Crystal	Space group	Method	Magnetic moment per atom [Bohr magnetons per atom]
Pt<sub>3</sub>Ge<sub>2</sub>	Cmcm	r2SCAN meta-GGA	0.00
Sc<sub>5</sub>NSe<sub>5</sub>	C2/m	DFT (PBEsol)	0.00